{"compound": "O-vacancy defect with 2 added H near the interface of amorphous SiO2 on amorphous InGaZnO4, model 2", "system": "at a depth of 1.8 Å in amorphous SiO2 from interface 2", "method": "TASK", "remark": "one site in one model; the passivant doesn't stay bonded at the defect; its depth differs with its charge; the same calculation in HSE06 missed its lab check", "(+4/+2) charge transition level above the VBM of amorphous InGaZnO4 [eV]": 1.31}
{"compound": "oxygen vacancy near the a-Al2O3/a-InGaZnO4 interface", "system": "distance to interface 2 = 3.9 Å, in a-InGaZnO4, nearest neighbors 3 × Ga, 1 × Zn", "method": "r2SCAN", "remark": "one site in one model; one charge is only metastable; the glass itself may hold the carrier; not converged with the cell's size; an unsure charge correction; a lower structure may be missing; the same calculation in HSE06 missed its lab check", "(+2/0) charge transition level above the VBM of amorphous InGaZnO4 [eV]": 2.32}